Computed values

| Formula | Space group | System | Functional | Density of states within about 0.4 eV of the Fermi level [states/eV per atom] |
|---|---|---|---|---|
| hexagonal La5Sb3 | P63/mcm | in the La5Pb3 lattice | LDA | 1.029 |